Crystal; Space group; Theory; Quadrupole coupling of ¹²¹Sb [mm/s]
SbPSO7; P1; r2SCAN+rVV10; 10.92
YSbBr6; R-3; r2SCAN+rVV10; 0.16